DFT results

tetragonal PtPd2Hf [P4/mmm, tetragonal] by r2SCAN meta-GGA (remark: metallic, and in good metals electrons carry most of the heat) -> electronic thermal conductivity from the Wiedemann–Franz law at 300 K 70 W/(m·K), B/G ratio 2.13, longitudinal speed of sound 4.76 km s⁻¹, v_t 2.56 km s⁻¹, Debye-averaged speed of sound 2.86 km s⁻¹, characteristic Debye temperature Θ 339 K, κ_min 0.87 W/(m·K)
WN [Cm] by r2SCAN meta-GGA (remark: metallic, and in good metals electrons carry most of the heat) -> electronic thermal conductivity from the Wiedemann–Franz law at 300 K 28 W/(m·K), B/G ratio 1.80, longitudinal speed of sound 6.45 km s⁻¹, v_t 3.64 km s⁻¹, Debye-averaged speed of sound 4.05 km s⁻¹, characteristic Debye temperature Θ 544 K, κ_min 1.6 W/(m·K)
tetragonal InAg2MgBa [I-4m2, tetragonal] by r2SCAN meta-GGA (remark: metallic, and in good metals electrons carry most of the heat) -> electronic thermal conductivity from the Wiedemann–Franz law at 300 K 33 W/(m·K), B/G ratio 3.47, longitudinal speed of sound 3.16 km s⁻¹, v_t 1.44 km s⁻¹, Debye-averaged speed of sound 1.63 km s⁻¹, characteristic Debye temperature Θ 162 K, κ_min 0.38 W/(m·K)
cubic Al4MgCa [F-43m, cubic] by r2SCAN meta-GGA (remark: metallic, and in good metals electrons carry most of the heat) -> electronic thermal conductivity from the Wiedemann–Franz law at 300 K 63 W/(m·K), B/G ratio 2.46, longitudinal speed of sound 6.39 km s⁻¹, v_t 3.28 km s⁻¹, Debye-averaged speed of sound 3.67 km s⁻¹, characteristic Debye temperature Θ 403 K, κ_min 0.98 W/(m·K)